According to hybrid DFT (HSE06), the (F_O–Zr_Hf) defect complex in o-hafnium oxide (No. 29) (charge 0, spin 1/2, on the O site with 3 Hf at a mean 2.10 Å, about C1 symmetry, nucleus: F with 1 Zr at 2.21 Å, 2 Hf at 2.24 to 2.26 Å and 1 O at 2.45 Å, part of the defect, 2.21 Å from the atom with the most spin) (remark: the electron may be partly the host's own; in a test radical the isotropic part was over 25% off the all-electron value) has a smallest-magnitude principal value of the ¹⁹F hyperfine tensor of -12.0 MHz, a principal fluorine-19 hyperfine coupling of intermediate magnitude of -13.3 MHz, a largest-magnitude principal value of the ¹⁹F hyperfine tensor of 13.7 MHz and a core-electron contribution A1c to the ¹⁹F Fermi contact term of -2.02 MHz.